First-principles data

Q: What does r2SCAN+rVV10 give for C$_{14}$H$_{18}$Br$_2$I$_2$N$_2$ [P$\bar{1}$]?
A: The I 5p PDOS per atom integrated over occupied states is 4.7, the centre of gravity of the occupied I 5p states with respect to the top of the valence band is -1.40 eV, the Br 4p PDOS per atom integrated over occupied states is 5.4 and the centre of gravity of the occupied Br 4p states with respect to the top of the valence band is -1.17 eV.